We ran DFT-r2SCAN on a B-vacancy complex (B_Si–V_Si) in diamond cubic Si (global-minimum configuration found for each charge state) (remark: the spin is unsure) and found that its (0/-1) acceptor level above the valence band is 0.52 eV, its d(E_T − E_V)/dp, 0/-1 level is 4 meV/GPa and its rate of change with pressure of E_C − E_T for the (0/-1) level is -21 meV/GPa. When the exchange reaction Rh(CH2CHCH2)3(g) + SiH2Cl2(g) → RhH(CH2CHCH2)2(g) + SiHCl2CH2CHCH2(g) is calculated with ωB97X-D3(BJ), the Rh-H distance (new bond, first product) is 1.52 Å, the Mayer bond order between the newly bonded Rh and H atoms in the first product is 0.86, the q_Hirshfeld(Rh) in product 1 is 0.29 e, the Si-C bond length in the second product (bond formed by the reaction) is 1.86 Å, the Mayer's bond order for the new silicon-carbon bond in the second-listed product is 1.08 and the Hirshfeld charge at the Si center of the second product is 0.36 e. When the removal of one surface atom as GaCl3(g) on surface obtained from bare a-InGaZnO4 by exchanging 1.7 O per nm² for 2 Cl apiece (1.16 nm² surface cell) is calculated with RPBE//r²SCAN+rVV10 (remark: not checked against measurements; an upper bound; one patch of a glass that a learned potential made), the removal energy at the easiest site found, with any ligands taken from the surface is 3.79 eV. We ran B3LYP-D4/C-PCM on OH⁻-induced In–O cleavage of the anionic indium silicate cluster model [In(OH)3-OSi(OH)3]⁻ in water (extra explicit H2O: 3, etchant: 1 mol/L, reaction type: hydrolysis) (remark: this method missed its lab check; continuum solvation is poor at so high a charge; the metal has fewer neighbors than in many solids, so may react far more easily than its film; the metal may hold too few waters; ωB97M-V's barriers on metals are below measured ones; forms with a further bridge, which can be much lower, were left out) and found that its free energy difference at 25 °C between the two points that fix the ωB97M-V barrier (upper minus lower) is 29.7 kJ/mol. We ran r²SCAN+rVV10 on wurtzite-type GaN with ytterbium substituted on 8.33% of the cation sites (fully relaxed Ga44Yb4N48 supercell, one special quasi-random structure) and found that its mean Bader net atomic charge on gallium is 1.66 e, its mean Bader net atomic charge on ytterbium is 1.94 e and its mean Bader net atomic charge on nitrogen is -1.68 e. When Ti randomly substituted for Si in TiSi in Pnma, orthorhombic (c = 12.0/100 per lattice site, or 24% relative to Si sites only) is calculated with LDA on PBEsol geometries (remark: run without spin, though such a defect may be magnetic; the lattice partly rebuilt itself on relaxing; a cell changed shape, which a film might not allow), the N(E_F) is 0.82 states/(eV atom). When the reaction Mo(NtBu)2(NMe2)2 → Mo(NtBu)(NMe2)2* + NtBu* (Mo(NtBu)2(NMe2)2 = bis(tert-butylimido)bis(dimethylamido)molybdenum) at a full inhibitor layer of ethanol (bound by EtOH → C2H5O* + ½ H2; 5.9 per nm²) on bare Mo(110) surface (1.54 nm² supercell) is calculated with r²SCAN+rVV10 (remark: not checked against measurements; a structure isn't fully relaxed; from a constrained structure, not a true saddle; the inhibitors move aside, over an unknown barrier), the saddle-point energy relative to the isolated reactants is 4.05 eV, the E_a from the adsorbed state is 4.82 eV and the shift of the transition-state energy by the inhibitor, inhibited less uninhibited surface, each at its best site is 8.88 eV. When a full inhibitor layer of aniline (bound by aniline + OH* → C6H6N* + H2O) on hydroxylated monoclinic ZrO2(-111), with 4.5 bridging OH per nm² (1.33 nm² cell, 2.3 molecules per nm²) is calculated with optB88-vdW//r²SCAN+rVV10 (remark: r2SCAN+rVV10 missed its lab check on layers' densities and losses), the layer-averaged reaction energy per molecule is -0.07 eV and the reaction energy for refilling the vacancy left by the most weakly bound molecule is -0.12 eV. We ran r²SCAN+rVV10 on the reaction HfCl4 → HfCl3* + Cl* (dissociative adsorption) on bare α-quartz SiO2(0001), closed by siloxane bridges (1.44 nm² cell) (remark: may be largely strain) and found that its ΔE_ZPE of the product state, referenced to the separated reactants is -0.01 eV. When the reaction Hf(OtBu)4 → C16H35HfO4* + H* (by C-H scission; Hf(OtBu)4 = tetrakis(tert-butoxo)hafnium) at a full inhibitor layer of (dimethylamino)trimethylsilane (bound by SiMe3(NMe2) → SiC5H14N* + ½ H2; 2.0 per nm²), less one molecule per cell, on bare W(110) surface (in-plane cell area 1.48 nm², pressure of the gas 10 Pa) is calculated with transition-state theory on rev-vdW-DF2//r²SCAN+rVV10 (remark: not checked against measurements; assumes that the H is carried off; with estimated vibrations), the log10 of the site-normalised net rate (s⁻¹) at 150 °C, parallel reactions not considered is 0.1, the log10 of the site-normalised net rate (s⁻¹) at 250 °C, parallel reactions not considered is -1.4 and the log10 of the site-normalised net rate (s⁻¹) at 350 °C, parallel reactions not considered is -2.3. We ran DFT-r2SCAN on an In atom (bonded to 6 O; 3.45 Å from the defect) at interstitial H (charge +1; as a hydroxyl; nearest metals In at 2.4 Å, In at 2.6 Å, In at 2.8 Å, In at 2.9 Å and In at 3.4 Å) in amorphous In-Ga-Zn oxide (In:Ga:Zn = 3:1:2) (remark: such values missed their lab check, which had only other elements; a learned potential made the glass) and found that its ¹¹⁵In quadrupolar coupling constant C_Q is 203 MHz and its electric field gradient asymmetry parameter is 0.40. We ran DFT-r2SCAN on an unsupported (110) film with a thickness of 0.42 nm, made of Al in Fm-3m, cubic (number of atomic layers N = 3) and found that its N(E_F) is 0.412 states/(eV atom). When the Σ31 (651)[-111] symmetric tilt grain boundary in fcc Cu is calculated with r²SCAN + Landauer transport (remark: this method missed its lab check), the resistance–area product (RA) is 0.0933 fΩ m², the mean electron reflectivity is 9.81 % and the Landauer G/A is 1.052 ×10¹⁵ S/m². When a full inhibitor layer of aniline (bound by aniline → C6H6N* + ½ H2) on bare Ru(0001) surface (1.57 nm² supercell, coverage of 1.9 molecules/nm²) is calculated with rev-vdW-DF2//r²SCAN+rVV10 (remark: r2SCAN+rVV10 missed its lab check on layers' densities and losses), the layer-averaged reaction energy per molecule is -2.30 eV and the reaction energy for refilling the vacancy left by the most weakly bound molecule is -2.03 eV. When Si2 adsorbed on Si-terminated MnP-type RhSi(011) (axes b < a < c) is calculated with rev-vdW-DF2, the shortest Si–Rh bond length between adsorbate and surface is 2.37 Å, the d_min(Si_ads-Si_surf) is 2.59 Å and the r(Si–Si) within the adsorbate is 2.45 Å. We ran DFT-HSE06 on substrate-free 1L 2H-MoS2 with one Pd adatom (remark: such sites, shapes and spins missed their lab check) and found that its net magnetic moment from spin at q = +1 is 1 Bohr magnetons, its Pd–S bond length to the nearest neighbor (q = +1) is 2.38 Å, its Pd atom height h relative to the outer atomic plane of the sheet at charge +1 is 1.38 Å, its Bader (QTAIM) charge of the Pd atom, q = +1 is 0.30 e, its net magnetic moment from spin at q = 0 is 0.0 Bohr magnetons and its Pd–S bond length to the nearest neighbor (q = 0) is 2.33 Å. We ran r²SCAN+rVV10 on a C atom (bonded to H and 2 C; one of 5 alike) of intact adsorbed aniline on pristine (001) facet of m-HfO2 (adsorbate coverage of 0.95 per nm²) (remark: the surface is metastable, as it has a lower form) and found that its d_C-H is 1.08 Å, its C–C bond length is 1.39 Å and its height relative to the topmost heavy atom of the surface before adsorption is 3.1 Å. We ran TASK on an O vacancy near the interface of SiO2 on the (0001) and (000-1) faces of 4H-SiC (depth 2.6 Å in a-SiO2 from interface 1, on Si-face 4H-SiC (0001), site with 2 Si bonds) (remark: one site in one model; not converged with the cell's size; the same calculation in HSE06 missed its lab check) and found that its trap energy E_T − E_V for the +2/0 transition, with E_V of 4H-SiC is 0.22 eV. When the entrance-channel complex of the gas-phase Al(CH3)3 + Si(NH2)(OSiH3)3 → Al(NHSi(OSiH3)3)(CH3)2 + CH4 reaction (singlet; second reactant: a molecular model of an amino group on oxide; surface modeled: silicon oxynitride) is calculated with ωB97M-V//ωB97X-D3(BJ) (remark: not checked against measurements), the enthalpy change from the free reactants at 298 K is -89.3 kJ/mol. We ran DFT-r2SCAN on O_i diffusion in beta-Si3N4 (path: the lowest for long-range travel along one line, charge 0) (remark: not checked against measurements) and found that its migration barrier at a hydrostatic volumetric strain of -1.5% is 1.155 eV, its migration barrier at a hydrostatic volumetric strain of +1.5% is 1.062 eV, its migration energy at -2% biaxial strain in the (001) plane is 1.176 eV, its migration energy at +2% biaxial strain in the (001) plane is 1.065 eV, its diffusion barrier for the most favourable orientation under uniaxial [100] loading, strain -1% is 1.113 eV and its diffusion barrier for the most favourable orientation under uniaxial [100] loading, strain +1% is 1.137 eV. We ran ωB97M-V//PBE0-D3(BJ) on gaseous ReF4 and found that its ground-state spin multiplicity (2S+1) is 4. When W2NiB2 in Immm (r2SCAN structure, axes a < b < c) is calculated with HSE06 + Boltzmann transport with a constant mean free path (remark: not checked against measurements), the orbital MR (B ⊥ I, Bλ = 100 T nm, three-axis average) is 3.8 %, the orbital MR (B ⊥ I, Bλ = 1000 T nm, three-axis average) is 87 %, the three-axis-averaged longitudinal orbital magnetoresistance at Bλ = 100 T·nm is 1.8 % and the three-axis-averaged longitudinal orbital magnetoresistance at Bλ = 1000 T·nm is 30 %. We ran DFT-HSE06 on amorphous indium gallium oxide (1:1 In:Ga) with one O replaced by N (remark: a learned potential made the glass; not checked against measurements, and a related check on crystals missed) and found that its σ(ΔE_rxn) over sites for filling V_O from ½N2 (q = 0 → -1, E_F = E_C) is 0.55 eV and its σ(ΔE_rxn) over sites for filling V_O from ½N2 (q = +2 → -1, E_F = E_C) is 0.98 eV. We ran ωB97M-V/C-PCM//B3LYP-D4 with no outer waters on the reaction [Ag(H2O)5]⁺ + NO3⁻ ⇌ [Ag(NO3)(H2O)3] + 2 H2O in aqueous solution (ligand, in any protonation state: nitrate) (remark: the same calculation in ωB97M-V/SMD missed its lab check; a structure keeps a stray imaginary mode) and found that its base-10 logarithm of the binding constant K at 25 °C is 1.2.